Computed values

| compound | space group | system | theory | calculated E_gap [eV] |
|---|---|---|---|---|
| La2MnCoSiGe | Pm | 2 + 2 superlattice | BLYP | 0.0 |